HSE06 ΔSCF on r²SCAN geometries run on diamond-cubic Ge (Fd-3m), Ga on Ge's site next to Si on Ge's site, at the measured lattice, charge -1, atom: Ge with 1 Ga at 2.43 Å and 3 Ge at 2.44 to 2.45 Å, 2.4 Å from the defect (remark: such values missed their lab check; one k-point can split like atoms by about 0.3 eV) finished: Ge 2p core-level shift (CLS) referenced to the ideal bulk crystal = -0.53 eV
PBEsol ΔSCF on r²SCAN geometries run on rutile GeO2, Pd replacing Ge, charge 0, atom: Ge with 6 O at 1.86 to 1.92 Å, 2.9 Å from the defect (remark: such values missed their lab check) finished: Ge 2p core-level shift (CLS) referenced to the ideal bulk crystal = -0.16 eV
PBEsol ΔSCF on HSE06 geometries run on GeO2-covered Ge(001) (model #2), Ge atom (bonded to 1 F at 1.73 Å, 2 O at 1.75 Å and 1 Ge at 2.43 Å; bonded to the added F; 0.9 Å into the amorphous GeO2 from the interface) at a Ge dangling bond (backed by two O and one Ge) with added F (charge 0; 1.7 Å into the amorphous GeO2 from the interface) in a stack (remark: atoms' shifts narrowly missed their lab check; one small model of the interface; includes this model's interface dipole) finished: binding-energy shift of the Ge 2p photoemission line from its mean position in the defect-free Ge interior = 1.08 eV, initial-state component of the Ge 2p binding-energy shift, referenced to the average peak position inside the pristine germanium = -0.11 eV, core-hole relaxation contribution to the Ge 2p photoelectron binding-energy shift, with zero at the mean line inside the defect-free germanium = 1.19 eV
HSE06 ΔSCF run on Ge(001) with an overlayer of Al2O3, Ge atom (bonded to 1 O at 1.86 Å, 1 F at 2.02 Å and 3 Ge at 2.49 to 2.69 Å; bonded to the added F; 0.2 Å into the Ge from the interface) at a Ge dangling bond (backed by three Ge) with added F (charge 0; 0.1 Å into the amorphous Al2O3 from the interface) in a stack (remark: atoms' shifts narrowly missed their lab check; one small model of the interface; includes a wider rearrangement of the stack) finished: binding-energy shift of the Ge 2p photoemission line from its mean position in the defect-free Ge interior = 0.81 eV
HSE06 ΔSCF on r²SCAN geometries run on cubic Y2O3 (Ia-3, No. 206), complex formed by Si replacing Y and Ge replacing Y, charge 0, on the Y site with 6 O at 2.25 to 2.33 Å and the Y site with 6 O at 2.28 Å, atom: Ge with 3 O at 1.89 to 2.04 Å, part of the defect (remark: such values missed their lab check) finished: Ge 2p core-level shift with respect to Ge_Y in the +1 charge state = -1.81 eV
r²SCAN ΔSCF run on wurtzite GaN (P63mc), As on N's site next to Ge on Ga's site, charge +1, atom: Ge with 3 N at 1.88 Å and 1 As at 2.24 Å, part of the defect (remark: such values missed their lab check) finished: Ge 2p core-level shift with respect to Ge_Ga in the +1 charge state = -0.36 eV, initial-state term of ΔE_B(Ge 2p) (reference: Ge on the Ga site, defect charge +1) = -0.13 eV, core-hole screening contribution to the Ge 2p binding-energy shift with respect to substitutional Ge_Ga with charge +1 = -0.23 eV
PBEsol ΔSCF on r²SCAN geometries run on monoclinic ZrO2, complex formed by Ge replacing Zr and Ga replacing Zr, charge -1, atom: Ge with 6 O at 1.87 to 2.28 Å, part of the defect (remark: such values missed their lab check) finished: Ge 2p core-level shift with respect to Ge_Zr in the 0 charge state = -0.21 eV
r²SCAN ΔSCF on HSE06 geometries run on fully strained Si0.5Ge0.5 on Si(001), Ge atom (bonded to 2 Ge at 2.46 Å and 1 Si at 2.46 Å; 3.6 Å from the defect's centre; 4.7 Å into the Si0.5Ge0.5 from the interface) at a Si vacancy (charge -2; 2.1 Å into the Si0.5Ge0.5 from the interface) in a stack (remark: atoms' shifts narrowly missed their lab check; one small model of the interface) finished: Ge 2p core-level shift relative to the mean binding energy inside defect-free Si0.5Ge0.5 = -0.91 eV
r²SCAN ΔSCF on HSE06 geometries run on SiO2/Si0.75Ge0.25(001) strained to Si, Ge atom (bonded to 3 Si at 2.42 to 2.58 Å; 2.0 Å from the defect's centre; 6.3 Å into the Si0.75Ge0.25 from the interface) at a Ge vacancy (charge 0; 7.7 Å into the Si0.75Ge0.25 from the interface) in a stack (remark: atoms' shifts narrowly missed their lab check; one small model of the interface; the alloy is an ordered stand-in) finished: Ge 2p core-level shift relative to the mean binding energy inside defect-free Si0.75Ge0.25 = -0.03 eV
r²SCAN ΔSCF on HSE06 geometries run on Ge(001) with an overlayer of HfO2, Ge atom (bonded to 1 F at 1.72 Å, 1 O at 1.85 Å and 2 Ge at 2.46 to 2.50 Å; bonded to the added F; 0.6 Å into the Ge from the interface) at a Ge dangling bond (backed by two Ge and one O) with added F (charge 0; 0.2 Å into the amorphous HfO2 from the interface) in a stack (remark: atoms' shifts narrowly missed their lab check; one small model of the interface) finished: XPS binding-energy shift of Ge 2p from the same atom's defect-free value = 0.58 eV